DFT results

According to rev-vdW-DF2//r2SCAN+rVV10, a neutral N atom on Si's site in H-covered Si(110) (1.25 nm² cell) (remark: r2SCAN+rVV10 missed its lab check) has a segregation energy from the sixth atomic layer to the top atomic layer, with that site's H gone to the gas as ½ H2 (negative if favourable) of -1.88 eV.